| crystal | space group | case | functional | remark | result | expt. |
|---|---|---|---|---|---|---|
| Au1 Ba2 Mg1 | Amm2 | - | r²SCAN | - | density of states within about 0.2 eV of the Fermi level 0.754 states/eV per atom; mean Fermi velocity 3.505 10⁵ m/s; Drude plasma energy (mean over directions) 2.823 eV; resistivity times mean free path, ρλ (mean over directions) 26.05 10⁻¹⁶ Ω m² | - |
| Al1 Ir1 Os1 Ti1 | F-43m | - | TPSS | - | calculated smallest direct gap 0.704 eV | - |
| HgZn3SSe3 | P3m1 | - | r²SCAN | without LO-TO splitting | highest zone-center phonon frequency 313 cm⁻¹ | - |
| ordered In0.8Al0.2As | I-4m2 | - | r²SCAN | - | density 5.244 g/cm³; mean distance to the nearest neighbour 2.592 Å; lattice constant a 4.256 Å; lattice constant c 30.09 Å; mean distance from the As site to its 4 nearest neighbours 2.608 Å | - |
| BaNi3Ag2 | P6/mmm | - | MACE-MPA-0 (machine-learned potential) | - | elastic constant C44 34.44 GPa; Poisson's ratio (Hill average) 0.314; longitudinal speed of sound in a polycrystal 3.892 km/s; transverse speed of sound in a polycrystal 2.028 km/s; elastic Debye temperature 254.9 K | - |
| In2 P2 S2 Se1 Te5 | P1 | - | SCAN+rVV10 | - | calculated band gap 0.96 eV | - |
| IrAg7 | Fm-3m | - | BEEF-vdW | - | lowest optical phonon at the zone centre (negative if imaginary) 70.47 cm⁻¹ | - |
| NaCuC2 | P4/mmm | - | MACE-MPA-0 (machine-learned potential) | - | volume 17.7 Å³ per atom | - |
| BaS | P63/mmc | - | r²SCAN | - | calculated band gap 2.29 eV | BaS (rock salt, Fm-3m): band gap 3.78 eV (indirect) |
| Br1 H1 N2 Sr4 | R-3m | - | MS1 | - | volume 22.6 Å³ per atom | - |
| YCoAl2 | Cmcm | - | r²SCAN | - | formation energy -0.51 eV per atom | - |
| Mo2 Nb1 Pt1 | Ama2 | - | r²SCAN | - | formation energy -0.23 eV per atom | - |
| Ca5 Ga1 | P4/mmm | - | r²SCAN | - | formation energy -0.17 eV per atom | - |
| Cd1 Na1 S2 Tl1 | C2/m | - | PBEsol | - | density 5.346 g/cm³; mean distance to the nearest neighbour 2.688 Å; lattice constant a 16.70 Å; lattice constant b 4.289 Å; lattice constant c 7.962 Å; β of the conventional cell 118.3 ° | - |
| Ag1 Al1 Mg2 Te4 | I-42m | at 1.5 GPa | r²SCAN | without LO-TO splitting | highest zone-center phonon frequency 318 cm⁻¹ | - |
| Rh3PtGa2 | P-3m1 | - | PET-OMat-S (machine-learned potential) | - | shear modulus (Hill average) 36.56 GPa; Young's modulus (Hill average) 103.2 GPa; elastic constant C11 261.6 GPa; elastic constant C12 202.5 GPa; elastic constant C13 121.6 GPa; elastic constant C33 319.3 GPa | - |
| Ge1 Rh2 Si1 Sr2 | P4mm | - | r²SCAN | - | volume 25.0 Å³ per atom | - |
| KCaP | P-62m | - | optB88-vdW | - | hole mass (harmonic mean over directions) 0.801 m_e | - |
| Ag1 Pt2 Ta1 | I4/mmm | on the lattice of HfPt2Ag | r²SCAN | - | density of states within about 0.2 eV of the Fermi level 0.535 states/eV per atom; mean Fermi velocity 2.426 10⁵ m/s; Drude plasma energy (mean over directions) 2.370 eV; Drude plasma energy (in the basal plane) 2.451 eV; Drude plasma energy (along c) 2.197 eV; resistivity times mean free path, ρλ (mean over directions) 33.16 10⁻¹⁶ Ω m² | - |
| Hf1 S3 Se1 V1 | P3m1 | - | MS2 | - | density of states within about 0.2 eV of the Fermi level 0.237 states/eV per atom; spin polarisation near the Fermi level 84.40 %; largest spin moment on one atom 1.325 μB | - |
| Br2 Cs2 I4 Th1 | C2/m | - | PBEsol | doubtful | hole mass (harmonic mean over directions) 1.397 m_e | - |
| Ti2Al5Ag | Amm2 | - | PET-OMat-S (machine-learned potential) | - | shear modulus (Hill average) 62.23 GPa; Young's modulus (Hill average) 156.8 GPa; highest zone-centre vibration of the computed cell 343.2 cm⁻¹; energy of mixing from TiAg3 and TiAl3 in the P63/mmc structure -45.12 meV/atom; Poisson's ratio (Hill average) 0.260; longitudinal speed of sound in a polycrystal 6.624 km/s | - |
| Be1 Te2 Zn1 | Pmn21 | - | rev-vdW-DF2 | - | calculated band gap 1.86 eV | - |
| Mg4Zn3In | P4/mmm | - | r²SCAN | - | density 4.514 g/cm³; mean distance to the nearest neighbour 2.902 Å; lattice constant a 4.330 Å; lattice constant c 8.009 Å; mean distance from the Zn site to its first shell of neighbours 3.010 Å | - |